## SiC (F-43m), recoiling C atom, bonded to 4 Si, 184-atom cell at 0 K, kicked along [0.17 -1 0.01], 48° from pointing at a bonded neighbour, on a line that passes 0.7 Å from the C atom 4.3 Å ahead, one trajectory after a recoil of 20.6 eV
r2SCAN molecular dynamics results
time of the highest potential energy: 51.4 fs
distance of the struck atom from its site (at the highest potential energy): 2.99 Å
closest C-C approach in the cell: 1.17 Å
closest C-Si approach in the cell: 1.49 Å
closest Si-Si approach in the cell: 2.19 Å

## bare platinum(111), tricarbonyl(trimethylenemethane)ruthenium adsorbed on a full inhibitor layer of trimethoxy(propyl)silane (bound by Si(nPr)(OMe)3 → SiC6H15O3* + ½ H2; 1.8 per nm²), less one molecule per cell,, 1.67 nm² supercell, gas pressure 10 Pa
transition-state theory on optB88-vdW//r2SCAN+rVV10 results
remark: not checked against measurements; with estimated vibrations
log10 of the equilibrium fractional coverage by the intact molecule, ignoring reactions (250 °C): 0.0

## adsorbed CH on Ir(111) with preadsorbed Si at 16.5 atoms/nm², 1.03 nm² of surface per periodic cell
rev-vdW-DF2 results
remark: the surface itself rearranges; the layer rearranges into a lower form than its reference; the layer has a lower arrangement that the search missed; the layer is metastable
net Bader charge on the adsorbate: -1.96 e
work function change on adsorption: -0.17 eV
highest harmonic wavenumber of the adsorbate: 2993 cm-1

## the gas-phase dissociative electron attachment e⁻ + SiMe3(dmae) → SiMe2(dmae) + CH3⁻, dmae: 2-dimethylaminoethoxo
r2SCAN-D4//ωB97X-D3(BJ) results
remark: not checked against measurements
thermochemical threshold energy at 0 K: 3.72 eV

## Ge, carbon-vacancy complex, spin magnetic moments of 0 and 1 μB in charge states 0 and -1, respectively
HISS results
remark: the spin is unsure; may be a broken-symmetry spin state; such values missed their lab check
emission width at 0 K (hole capture at charge -1): 0.10 eV

## HCl-adsorbed Si(100) (θ = 0.8 HCl/nm², clean starting surface: p(2×2), buckled dimers), removal of one surface atom as SiCl(g), simulation cell with a 1.18 nm² cross-section parallel to the surface
rev-vdW-DF2//r2SCAN+rVV10 results
remark: not checked against measurements; an upper bound
removal energy (at the easiest site found, with any ligands taken from the surface): 6.08 eV

## the reaction Sc(Me-amd)Cp2* → ScCp2* + Me-amd* on Al/Sc-terminated Al3Sc(111), Me-amd: N,N'-dimethylacetamidinate
RPBE//rev-vdW-DF2 results
remark: only an estimate, as no saddle converged; the reactant is unbound in this method, so this means little
activation barrier from the adsorbed reactant: 1.12 eV

## TiN (100), bare, reaction [C4H12NSi]* + Mo(NMe2)4 → NMe2* + [C4H12NSi]Mo(NMe2)3* (Mo(NMe2)4 = tetrakis(dimethylamido)molybdenum) at a full inhibitor layer of bis(dimethylamino)dimethylsilane (bound by SiMe2(NMe2)2 → SiC4H12N* + C2H6N*; 1.1 per nm²), 1.78 nm² supercell, gas pressure 10 Pa
transition-state theory on rev-vdW-DF2//r2SCAN+rVV10 results
remark: not checked against measurements; a higher saddle may lie on the way; from a constrained structure, not a true saddle; its electronic state is in doubt; with estimated vibrations
log10 of the rate constant of the reaction from the adsorbed state in s⁻¹ (250 °C): -31.7

## alpha-Al$_2$O$_3$ (R-3c), substitutional carbon impurity at the aluminum site complexed with a substitutional nitrogen impurity at the oxygen site, charge +1, spin 1/2, about C1 symmetry, nucleus: Al with 5 O at 1.76 to 2.06 Å and 1 N at 2.13 Å, 2.13 Å from the atom with the most spin
DD-PBE0 on HSE06 geometries results
remark: this charge is never the stable one; the isotropic part lacks core polarization
isotropic ²⁷Al hyperfine coupling a: -11.1 MHz
axial ²⁷Al hyperfine coupling b (A∥ = a + 2b): 0.58 MHz

## anatase TiO$_2$ co-doped with 1 Al substituting for Ti and 1 interstitial Li per 8 formula units, lowest-energy configuration found, zero stress, space group P222, axes of the ideal anatase cell with a ≤ b
PBEsol on r2SCAN+rVV10 geometries results
remark: this method missed its lab check
optical permittivity along a: 6.34
optical permittivity along b: 6.34
optical permittivity along c: 5.81

## adsorption structure of SiHCl$_3$ on bare, non-hydroxylated β-Ga$_2$O$_3$(010), 0.73 intact molecules per nm²
r2SCAN+rVV10 results
remark: the surface is metastable, as it has a lower form; at best metastable, as a reacted form is lower in r2SCAN+rVV10
shortest bond from adsorbate Cl to surface Ga: 2.30 Å
shortest bond from adsorbate Si to surface O: 1.79 Å
shortest bond from adsorbate H to surface Ga: 1.74 Å
largest change in Si-Cl bond length on adsorption: 0.279 Å
largest change in Si-H bond length on adsorption: 0.144 Å

## Si-terminated fluorite NiSi2(111) / 7 atomic planes of Ta-terminated rock-salt TaN(111) / Si-terminated fluorite NiSi2(111) junction, lowest layer named first, shared in-plane supercell holding 3:4:3 surface cells, peak strain 3%, angle between close-packed rows across the lower interface 30°, across the upper 30°, metal on both sides oriented alike
DFT (r2SCAN) results
remark: an idealized interface
net Bader charge per area of the lower NiSi2: -3.9 e/nm²
net Bader charge per area of the TaN: 7.9 e/nm²
net Bader charge per area of the upper NiSi2: -3.9 e/nm²

## gaseous Co(OAc)2, name: bis(acetato)cobalt
binary-encounter-Bethe (BEB) theory on Hartree-Fock orbitals with an ωB97M-V threshold results
remark: not checked against measurements; its ionization threshold is unsure; Hartree-Fock's electronic state may differ from DFT's
electron-impact ionization rate coefficient (Maxwellian electrons, kT = 2 eV): 1.9e-16 m³/s
electron-impact ionization rate coefficient (Maxwellian electrons, kT = 3 eV): 1.8e-15 m³/s
electron-impact ionization rate coefficient (Maxwellian electrons, kT = 5 eV): 1.4e-14 m³/s
electron-impact ionization rate coefficient (Maxwellian electrons, kT = 10 eV): 8.6e-14 m³/s

## gaseous NBr2, name: nitrogen dibromide
B2GP-PLYP-D3(BJ)//ωB97X-D3(BJ) results
remark: not checked against measurements
vertical ionization energy: 9.58 eV
adiabatic ionization energy: 9.47 eV
vertical electron affinity: 1.82 eV
adiabatic electron affinity (the anion is in loosely held pieces): 2.30 eV
anion vertical detachment energy (the anion is in loosely held pieces): 3.84 eV

## the gas-phase dissociative ionization e⁻ + GaMe2(OtBu) → GaMe2 + OtBu⁺ (rearranged) + 2 e⁻
ωB97M-V//ωB97X-D3(BJ) results
remark: not checked against measurements
thermochemical threshold energy at 0 K: 9.93 eV

## Al(N(CH$_3$)$_2$)3F adsorbed on the Al-terminated Al$_3$Ta(110) surface
rev-vdW-DF2 results
work function change on adsorption (one adsorbate per 1.86 nm²): -0.34 eV
highest harmonic wavenumber of the adsorbate: 3065 cm-1

## bixbyite In$_2$O$_3$, substitutional copper impurity at the indium site, charge -1, spin 1/2, on the In site with 6 O at a mean 2.19 Å, about C2 symmetry, nucleus: In with 6 O at 2.11 to 2.22 Å, 3.4 Å from the atom with the most spin, mean of 2 alike
r2SCAN on HSE06 geometries results
remark: the isotropic part lacks core polarization
isotropic ¹¹⁵In hyperfine coupling a: -18.8 MHz
axial ¹¹⁵In hyperfine coupling b (A∥ = a + 2b): 0.30 MHz

## single Ru adatom on monolayer MoS2 under 1.5% of biaxial tension
DFT (PBEsol) results
remark: the same calculation in r2SCAN+rVV10 missed its lab check on metal adatoms
adsorption energy from the free atom (negative if bound): -3.822 eV

## Ta$_2$Si (I4/mcm), (001)-oriented single crystal, current in the (001) plane at 90° to [100], completely diffuse boundary scattering at the surfaces
r2SCAN + a Boltzmann size-effect model results
remark: not checked against measurements; its bulk resistivity comes from a calculation that missed its lab check
square-wire resistivity at 295 K (5 nm wide): 77.5 μΩ cm
square-wire resistivity at 295 K (10 nm wide): 60.2 μΩ cm
square-wire resistivity at 295 K (20 nm wide): 51.3 μΩ cm

## amorphous BN with sp² bonding, reaction B-N + H2 → B-H + H-N of one molecule with one B-N bond, for one representative 1.46 Å B–N bond, attacked B coordinated by 3 N, leaving N by 3 B, at 119° and 129° to the breaking bond
r2SCAN+rVV10 results
remark: this method missed its lab check on reaction energies; the glass is a bond-switching model; the attacked bond doesn't fully break
free energy of reaction (each gas at 1 bar, 25 °C): 1.39 eV
free energy of reaction (each gas at 1 bar, 400 °C): 1.91 eV
free energy of reaction (each gas at 1 bar, 900 °C): 2.62 eV

## gas-phase reaction TeMe(CF3) → TeMe + CF3
ωB97M(2)//PBE0-D3(BJ) results
remark: spin-orbit coupling is treated only roughly
bond dissociation enthalpy at 298 K: 223.3 kJ/mol

## chlorine substituting for oxygen in amorphous indium gallium oxide with In:Ga = 2:1, in place of an O atom that was bonded to Ga at 1.86 and 1.94 Å and In at 2.26 Å, Fermi level at the bottom of the conduction band, with 1/2 Cl$_2$ and 1/2 O$_2$ as references
DFT (r2SCAN) results
remark: a learned potential made the glass; not checked against measurements; one site in one model
formation energy (charge +1): 1.35 eV

## rutile SnO$_2$, substitutional gallium impurity at the tin site, charge +1, spin 1, about C2v symmetry
r2SCAN on HSE06 geometries results
net spin on all the Ga atoms: -0.01 electrons
net spin on all the O atoms: 2.05 electrons
net spin on all the Sn atoms: -0.04 electrons

## ligand redistribution WF₆(g) + AlCl₃(g) → WClF₅(g) + AlCl₂F(g)
ωB97X-D3(BJ) results
transition-state entropy at 298 K and 1 bar (relative to the separated reactants, singlet path, step 1 of 2): -160.1 J/(mol K)
zero-point contribution to the transition-state enthalpy (relative to the separated reactants, singlet path, step 1 of 2): 4.6 kJ/mol

## wurtzite AlN with 8.33% Ca and 8.33% Hf on the cation sublattice, (0001) epitaxial film, -1% biaxial strain, alloy modeled by one Al$_{40}$Ca$_4$Hf$_4$N$_{48}$ SQS
DFT (r2SCAN) results
remark: not checked against measurements
lattice constant a: 3.175 Å
lattice constant c: 5.092 Å

## gas-phase dissociation Al(hfac)⁺ → Al⁺ + hfac, hfac: hexafluoroacetylacetonato
ωB97M-V//ωB97X-D3(BJ) results
remark: not checked against measurements
dissociation energy at 0 K: 3.09 eV

## ZnO, substitutional copper impurity at the zinc site complexed with interstitial hydrogen, charge 0, Cs symmetry, local vibrational mode: the 2nd highest of 4, a bend or wag of H across its bond to O
HSE06 at r2SCAN's lattice results
harmonic wavenumber: 824 cm-1

## the gas-phase dissociative ionization e⁻ + GaH3(NCMe) → GaH2(NCMe)⁺ + H + 2 e⁻, NCMe: acetonitrile
ωB97M-V//ωB97X-D3(BJ) results
remark: not checked against measurements
thermochemical threshold energy at 0 K: 8.77 eV

## bare cobalt(0001), reaction C6H17N2Si* + H2O → SiMe2(NMe2)2 + OH* at a full inhibitor layer of bis(dimethylamino)dimethylsilane (bound by SiMe2(NMe2)2 → SiC6H17N2* + ½ H2; 0.7 per nm²), cell footprint 1.47 nm²
r2SCAN+rVV10 results
H-C distance at the transition state (a bond that the reaction forms): 1.41 Å
O-H distance at the transition state (a bond that the reaction breaks): 1.22 Å
C-Co distance at the transition state (a bond that the reaction breaks): 2.30 Å
N-Co distance at the transition state (a bond that the reaction breaks, shorter of two): 2.18 Å
N-Co distance at the transition state (a bond that the reaction breaks, longer of two): 2.18 Å
lower bound on the transition state's imaginary frequency: 1269 cm-1

## amorphous multicomponent oxide with In, Ga and Zn cations in a mole ratio of 2:1:1, H atom (neighbours Zn at 1.66 Å (which has 3 O), In at 1.82 Å (4 O); nearest O at 2.37 and 2.72 Å) at an O vacancy holding one H (charge -1; as H on metal; the missing O was bonded to 3 In and 1 Zn; nearest metals Ga at 1.6 Å, In at 1.7 Å, In at 2.4 Å, Zn at 3.0 Å and In at 3.6 Å)
DFT (r2SCAN) results
remark: such values missed their lab check, which had only other elements; a learned potential made the glass; metals trap two of the electrons, and in HSE06 such forms are almost never as stable as charge +1
quadrupole coupling C_Q of ²H: 0.063 MHz
field-gradient asymmetry η: 0.44

## amorphous In-Ga-Zn oxide (In:Ga:Zn = 5:1:3), O atom (bonded to 1 In, 1 Ga and 1 Zn; 2.62 Å from the defect) at an O vacancy holding one H (charge -1; as H on metal; the missing O was bonded to 2 In, 1 Ga and 1 Zn; nearest metals Ga at 2.0 Å, In at 2.2 Å, In at 2.2 Å, Zn at 2.3 Å and In at 3.4 Å)
HSE06 on r2SCAN geometries results
remark: such values missed their lab check; a learned potential made the glass; it may ionize in a larger cell; metals trap two of the electrons, and in HSE06 such forms are almost never as stable as charge +1
quadrupole coupling C_Q of ¹⁷O: 5.20 MHz

## SiBrI$_3$* → SiBrI$_2$* + I* on the Si-terminated TaSi$_2$(10-12) surface
harmonic transition-state theory on optB88-vdW//rev-vdW-DF2 results
remark: the same calculation in rev-vdW-DF2 missed its lab check on barriers; the surface itself rearranges
log10 of the backward rate constant in s⁻¹ (300 °C, per site at unit coverages): -2.7